Computed values

According to DFT-HSE06, Li2HgSnSeTe3 (Cm) (+1.6% uniaxial deformation along [010]) has a lattice constant a of 8.791 Å, a lattice constant b of 9.099 Å, a lattice constant c of 7.604 Å, a density of 5.287 g/cm³, a mean distance to the nearest neighbour of 2.646 Å and a shortest distance from Se to its first shell of neighbours of 2.533 Å. According to DFT-r2SCAN, diniobium carbide (P-3m1) has a lattice constant a of 3.134 Å, a lattice constant c of 4.983 Å, a density of 7.753 g/cm³, a mean distance to the nearest neighbour of 2.197 Å and a mean distance from Nb to its 3 nearest neighbours of 2.197 Å. In experiments on Nb2C (P-3m1), a = 3.128, c = 4.974 Å (Mo2C type, pseudohexagonal) and the density is 7.85 g/cm³ (Mo2C type, x-ray). According to DFT-r2SCAN, LaNiSb2 (P4/nmm) (-0.5% (110) biaxial strain) has a lattice constant a of 4.420 Å, a lattice constant c of 10.03 Å, a density of 7.473 g/cm³, a mean distance to the nearest neighbour of 2.868 Å, a shortest distance from La to its first shell of neighbours of 3.284 Å and a longest distance from La to its first shell of neighbours of 3.676 Å. At the DFT-r2SCAN level, Ag10PtAu (Fmmm) (+1.5% (100) biaxial strain) shows a lattice constant a of 5.652 Å, a lattice constant b of 8.408 Å, a lattice constant c of 17.53 Å, a density of 11.73 g/cm³, a mean distance to the nearest neighbour of 2.826 Å and a shortest distance from Au to its first shell of neighbours of 2.826 Å.